Computed values

Task: estimate the hybrid DFT (HSE06) result for P on Si's site with added H near the interface of nitrided SiO2 on the polar faces of 4H-SiC (5.8 Å into the 4H-SiC from interface 1, the Si face, (0001), of 4H-SiC against nitrided SiO2) (remark: one site in one model; the passivant doesn't stay bonded at the defect).
Answer: net spin magnetic moment in charge state +2 0.00 μ_B